First-principles data

## CaLiSi in P4/nmm
DFT-PBE results
density of states within about 0.2 eV of the Fermi energy: 0.492 states/eV per atom

## MgTe<sub>2</sub>Zn in P-4m2
HSE06@PBE results
theoretical minimum direct band gap: 2.413 eV

## O<sub>6</sub>SnSr<sub>2</sub>Ti in P4/mmm
HSE03 results
theoretical minimum direct band gap: 3.644 eV

## Br<sub>12</sub>PtRb<sub>4</sub>Ti in P-3m1
DFT-PBE results
theoretical minimum direct band gap: 1.383 eV